Calculated properties

With PBEsol, we obtain for SrCaTiSnO6 (Pmmm) (remark: doubtful) a me* of 1.73 mₑ.